Q: What does optB88-vdW give for La2InScO6 (space group R3, no. 146) (remark: doubtful: the cell and its end members may not have kept one structure)?
A: The mixing energy relative to In3ScO6 and La3ScO6 in the R3 structure is -77.79 meV per atom.